PBEsol gives the (1-21) surface of Fe13Ge2 (space group P-1) a surface formation energy of 2.47 J/m².

r2SCAN gives LiIrF₅ (space group C2/c) a volumetric mass density of 5.41 g cm⁻³, an energy relative to competing phases of 18 meV atom⁻¹ and a cohesive energy E_c of 3.97 eV atom⁻¹.

r2SCAN+rVV10 predicts that Rb₂LiCl₃ (space group Cmcm) has an atomic volume of 27.3 Å3/atom.

r2SCAN predicts that Zr₃Ti₂Si₃ (space group P6₃/mcm) has a bulk modulus of 139 GPa.

r2SCAN predicts that OsSi₂ (space group Cmce) has a ΔE_f of -0.48 eV atom⁻¹. In the lab, it shows a formation enthalpy of -114.7 kJ/mol.

HSE06 predicts that Sr₂La₂Cr₃MoO₁₂ (space group C2/m) has a calculated bandgap energy of 1.38 eV.

AFQMC on cohesion (with the RPA's size correction) predicts that MgBe₂Se₃ (space group Cc) has an AFQMC cohesive energy of 3.88 eV atom⁻¹ and a correlation share of E_coh of 30 %.

r2SCAN predicts that Hf₅TaC₆ (space group C2/m) has a ΔE_f of -1.05 eV atom⁻¹.

derived from ABINIT (r2SCAN) and from the RPA on formation and cohesion (on r2SCAN's orbitals) predicts that TiPd3Pt4 (space group I4/mmm) has an absolute difference between the RPA and DFT formation energies of 0.009 eV atom⁻¹.

r2SCAN+U predicts that BiCo2O6 (space group P-31m) has an atomic volume of 10.2 Å3/atom.

r2SCAN predicts that the (211) surface of La12Ni6Zn (space group Im-3) (no spin) has an electron work function of 2.68 eV.

r2SCAN predicts that a (221) slab of Mo₂MnB₂ (space group P4/mbm) has a surface formation energy of 3.27 J/m².

r2SCAN predicts that Ra₄Hf₃O₁₀ (space group I4/mmm) has a volumetric mass density of 9.70 g cm⁻³, an energy relative to competing phases of 0 meV atom⁻¹ and a cohesive energy E_c of 6.60 eV atom⁻¹.

r2SCAN predicts that Ti₆Ga₂N (space group P3̄m1) has a bulk modulus of 139 GPa.

G0W0 with spin-orbit coupling gives As₂Te₂S (space group C2/m) a calculated bandgap energy of 0.89 eV.

r2SCAN+rVV10 predicts that Ba11Cd6Sb12 (space group C2/m) has a net magnetic moment μ of 0.00 Bohr magnetons per atom.